Computed values

| formula | space group | system | method | remark | result |
|---|---|---|---|---|---|
| α-quartz silicon(IV) oxide | - | Vac_O defect, spin state with total moment 1 μB for defect charge +1 and 0 μB for defect charge 0, metastable form of the defect at charge 0 | r²SCAN | one charge is never the lowest (negative U); such values missed their lab check | luminescence band width at 0 K for capture of an electron by the defect with charge +1 0.66 eV; photoluminescence linewidth at 0 K for recombination of a valence-band hole with the defect in charge state 0 0.71 eV |
| 4H-SiC | P63mc | Ta on Si's site, on the quasi-cubic site of Si, net spin 0 μB at charge +1 and 1 μB at charge 0 | HSE | such values missed their lab check | photoluminescence linewidth at 0 K for recombination of a valence-band hole with the defect in charge state 0 0.33 eV |
| wurtzite gallium mononitride | P6₃mc | Pt_Ga defect, total magnetic moment 3 μB for q = 0 and 2 μB for q = -1 | HSE | such values missed their lab check | photoluminescence linewidth at 0 K for recombination of a valence-band hole with the defect in charge state -1 0.34 eV |
| β-trisilicon tetranitride | P6₃/m | (Si_N + Vac_N) complex, first N site 3-coordinate by Si, mean 1.74 Å, second N site 3-coordinate by Si, mean 1.74 Å, spin-only moments 0 μB (charge -2) and 1 μB (charge -3) | DD-r2SCAN | such values missed their lab check | photoluminescence linewidth at 0 K for recombination of a valence-band hole with the defect in charge state -3 0.55 eV |
| monoclinic HfO2 | P21/c | interstitial Mo, net spin 2 μB at charge +4 and 1 μB at charge +3 | r²SCAN | the spin is unsure; an unsure charge correction; such values missed their lab check | luminescence band width at 0 K for capture of an electron by the defect with charge +4 0.48 eV |
| α-aluminum(III) oxide | - | Cr_Al defect, total magnetic moment 3 μB for q = 0 and 4 μB for q = -1 | HSE | such values missed their lab check | photoluminescence linewidth at 0 K for recombination of a valence-band hole with the defect in charge state -1 0.78 eV |
| diamond cubic elemental silicon | Fd3̄m | (Vac_Si + Liᵢ) complex, total magnetic moment 2 μB for q = +1 and 3 μB for q = 0 | HISS | the spin is unsure; such values missed their lab check | luminescence band width at 0 K for capture of an electron by the defect with charge +1 0.12 eV |